compound & space group & system & theory & remark & result \\
\hline
BaAg$_2$Al & P6$_3$/mmc & Au$_\text{Ag}$ defect, 1/16 substitution & DFT (PBEsol) & - & density of states within about 0.4 eV of the Fermi energy 0.556 states/eV per atom \\
RbMoBr$_6$ & R$\bar{3}$m & - & DFT (PBEsol) & - & magnetic moment per atom 0.12 μB per atom \\
wurtzite-stannite Cu$_2$CdSiS$_4$ & - & Ta$_\text{Cd}$ defect, 1/4 substitution & DFT (PBEsol) & - & total spin moment per cell 1 μB; highest spin moment of any atom 0.445 μB \\
BaAg$_2$SiSe$_2$Te$_2$ & Fmm2 & Cl$_\text{Se}$ defect, 1/8 substitution & r2SCAN+D4 & doubtful & ΔE$_{sub}$ 0.28 eV \\
cubic pyrochlore Ca$_2$Ta$_2$O$_7$ & - & Fe$_\text{Ca}$ defect, 1/8 substitution & r2SCAN meta-GGA & - & total spin moment per cell 4 μB; highest spin moment of any atom 3.573 μB \\
TaAs & P63/mmc & (10-10) surface, 14.4 Å film & DFT (PBEsol) & - & density of states within about 0.2 eV of the Fermi energy 0.576 states/eV per atom \\
Ti$_2$SiAs$_3$ & P$\bar{4}$m2 & neutral V$_\text{Si}$ defect, 24-atom simulation cell & r2SCAN-L & - & density of states within about 0.4 eV of the Fermi energy 0.363 states/eV per atom \\
RhPt$_5$Pd$_4$ & P4/mmm & - & r2SCAN meta-GGA & - & density of states within about 0.2 eV of the Fermi energy 1.743 states/eV per atom \\
TiSiC2 & Pmc21 & Sc substituting for Ti, 1 in 8 & r2SCAN meta-GGA & - & a-axis length 3.262 Å; cell length b 5.984 Å; c 4.692 Å; average of the 5 shortest interatomic distances from the doping site 2.252 Å; relative change in mean atomic volume 0.105 % \\
WMo$_2$S$_3$Se$_3$ & P3m1 & - & vdW-DF2 & - & calculated largest E$_g$ near the Fermi energy 0.772 eV; calculated energy of the lowest unoccupied state relative to the highest occupied state 0.772 eV \\
Hf$_2$ZrTiO$_8$ & Imm2 & - & DFT-LDA & - & calculated band-gap energy 2.55 eV \\
BeTl$_2$GeTe$_4$ & I$\bar{4}$2m & - & PET-OMat-S (machine-learned potential) & - & average volume per atom 30.9 Å^3/atom \\
Ti$_2$Al$_3$(1 0 0) & I4/mmm & thickness t = 5.6 Å & HSE06 hybrid DFT & doubtful: it includes the strain energy of another functional's geometry & surface energy σ 1.52 J/m^2 \\
CaAl$_2$S$_2$Se$_2$ & Cccm & neutral V$_\text{S}$ defect, 56-atom simulation cell & HSE06 hybrid DFT & - & calculated largest E$_g$ near the Fermi energy 3.079 eV; calculated energy of the lowest unoccupied state relative to the highest occupied state 3.079 eV \\
La$_2$Pt$_4$Al$_3$Si & P$\bar{4}$m2 & - & DFT (PBEsol) & - & density of states within about 0.4 eV of the Fermi energy 0.605 states/eV per atom \\
Mo2CoNi3Si6 & Pm & - & r2SCAN meta-GGA & - & enthalpy of formation -0.25 eV/atom \\
AlB$_5$N$_6$ & C2 & - & r2SCAN meta-GGA & - & a-axis length 8.345 Å; cell length b 3.755 Å; c 5.300 Å \\
NbVO$_4$ & Pmc2$_1$ & - & SevenNet-l3i5 (machine-learned potential) & - & ω$_{max}$(Γ) of the simulation cell 698.6 1/cm \\
Ag$_6$Al(1 0 1) & I4/mmm & thickness t = 8.7 Å & DFT-LDA & - & work function φ 4.60 eV \\
LaZn$_2$GeN & Cmcm & - & r2SCAN meta-GGA & - & enthalpy of formation -0.66 eV/atom \\
MgCdZn$_3$Te$_5$ & Imm2 & - & MS2 & - & m$_e$* 0.12 m_0 \\
Ti$_3$Ni$_3$Ge$_2$Si & P$\bar{6}$2m & - & r2SCAN meta-GGA & - & enthalpy of formation -0.73 eV/atom \\
alpha-Bi$_2$SeO$_5$ & Aem2 & neutral Xe$_\text{i}$ defect, 32-atom supercell, elemental reference states & rev-vdW-DF2 & - & energy of formation 3.43 eV \\
SrCaInN & Cmcm & Pb$_\text{Ca}$ defect, 1/8 substitution & DFT-LDA & doubtful: it includes the strain energy of another functional's geometry & ΔE$_{sub}$ 1.85 eV \\
Hf$_2$Zr$_2$VS$_{10}$ & C2/m & neutral Hf$_\text{Zr}$ defect, 30-atom simulation cell & rVV10 & - & spin polarization near the Fermi level 74.45 %; total spin moment per cell 2 μB; highest spin moment of any atom 0.998 μB \\
MnRh$_5$In$_4$(1 1 0) & P4/mmm & thickness t = 8.9 Å & HSE03 & - & density of states within about 0.2 eV of the Fermi energy 0.426 states/eV per atom; spin polarization near the Fermi level -11.80 %; highest spin moment of any atom 4.344 μB \\
CoCu$_5$Al$_4$(0 1 0) & C2/m & thickness t = 5.9 Å & DFT (PBEsol) & doubtful & spin polarization near the Fermi level -10.12 % \\
ReAl$_{12}$(0 0 1) & Im$\bar{3}$ & thickness t = 7.5 Å & r2SCAN meta-GGA & - & surface energy σ 1.24 J/m^2 \\
CuSn$_2$ & Fm$\bar{3}$m & Sb$_\text{Sn}$ defect, 1/16 substitution & MACE-MPA-0 (machine-learned potential) & - & ΔE$_{sub}$ 0.10 eV \\
IrPd2Te6 & P-31m & (10-10) surface, 12.3 Å film & r2SCAN+SOC & - & work function φ 4.81 eV \\
ZrWSi & - & thin film exposing the (001) face, roughly 8 angstroms thick, using the ordered phase's crystallographic axes, outermost zirconium atoms replaced by tantalum & DFT (PBEsol) & - & avg. NN distance r$_{NN}$ 2.572 Å; out-of-plane distance between the outermost atoms 6.396 Å; distance from a substituent to the closest unsubstituted atom of the slab 2.629 Å \\
YRh$_2$B$_2$C(1 0 0) & I4/mmm & thickness t = 9.4 Å & PET-OMAD-S (machine-learned potential) & - & surface energy σ 1.97 J/m^2 \\